Calculated properties

compound, symmetry, functional, result
monoclinic Ti4CoS8, No. 12, r2SCAN, Ti–S nearest-neighbor distance 2.40 Å; Co–S nearest-neighbor distance 2.41 Å
α-Sr2GeN2, -, r2SCAN, Ge–N nearest-neighbor distance 1.86 Å; Sr–N nearest-neighbor distance 2.56 Å
AgC2N3, P3121, r²SCAN+rVV10, C–N nearest-neighbor distance 1.17 Å; Ag–N nearest-neighbor distance 2.06 Å
trigonal ordered Ba0.5Sr0.5Cu, No. 164, r²SCAN+rVV10, Cu–Cu nearest-neighbor distance 2.50 Å; Sr–Cu nearest-neighbor distance 3.17 Å; Ba–Cu nearest-neighbor distance 3.29 Å
triclinic Ti8BaO16, No. 2, r²SCAN+U, Ti–O nearest-neighbor distance 1.86 Å; Ba–O nearest-neighbor distance 2.89 Å
trigonal RhPBr2, No. 156, r²SCAN+rVV10, P–Br nearest-neighbor distance 2.19 Å; Rh–P nearest-neighbor distance 2.29 Å; Rh–Br nearest-neighbor distance 2.67 Å
orthorhombic ordered Sn0.5Ge0.5O2, No. 65, r2SCAN, Ge–O nearest-neighbor distance 1.87 Å; Sn–O nearest-neighbor distance 2.03 Å
tetragonal SnZrTe, No. 129, r2SCAN, Sn–Sn nearest-neighbor distance 2.90 Å; Zr–Te nearest-neighbor distance 3.07 Å
tetragonal ordered In0.5Al0.5P, No. 115, r2SCAN, Al–P nearest-neighbor distance 2.39 Å; In–P nearest-neighbor distance 2.54 Å
orthorhombic AlInTl2S4, No. 31, r²SCAN+rVV10, Al–S nearest-neighbor distance 2.24 Å; In–S nearest-neighbor distance 2.45 Å; Tl–S nearest-neighbor distance 2.89 Å
rhombohedral ordered ScSe0.5S0.5, No. 160, r2SCAN, Sc–S nearest-neighbor distance 2.54 Å; Sc–Se nearest-neighbor distance 2.76 Å
rock-salt magnesium selenide, -, r2SCAN, Mg–Se nearest-neighbor distance 2.74 Å
Mn2BrCl3, C2/m, r²SCAN+U+rVV10, Mn–Cl nearest-neighbor distance 2.52 Å; Mn–Br nearest-neighbor distance 2.67 Å
CuO, P42/mmc, r2SCAN, Cu–O nearest-neighbor distance 1.94 Å
monoclinic RhNiBO5, No. 9, r2SCAN, B–O nearest-neighbor distance 1.44 Å; Ni–O nearest-neighbor distance 1.82 Å; Rh–O nearest-neighbor distance 1.87 Å
orthorhombic Co2Zr6Sc, No. 71, r2SCAN, Co–Co nearest-neighbor distance 2.37 Å; Zr–Co nearest-neighbor distance 2.41 Å; Sc–Zr nearest-neighbor distance 2.97 Å